Computed values

According to r2SCAN, Pd7Te3 [No. 12] has a heat of formation of -0.2 eV per atom.
According to BEEF-vdW, BaOs4B4 [P42/n] has a heat of formation of -0.1 eV per atom.
At the HSEsol level, MgZnP4 [No. 76] shows a heat of formation of -0.4 eV per atom.
According to r2SCAN+rVV10, Ta3Sn [No. 223] has a heat of formation of -0.1 eV per atom.
At the r2SCAN+rVV10 level, PbSn3O8 [C222] shows a heat of formation of -1.6 eV per atom.
At the r2SCAN level, CsHo2Te3 [No. 160] shows a heat of formation of -1.6 eV per atom.
According to r2SCAN, YNb3O6 [No. 193] has a heat of formation of -3.0 eV per atom.
At the r2SCAN level, Be6SiO8 [No. 36] shows a heat of formation of -2.9 eV per atom.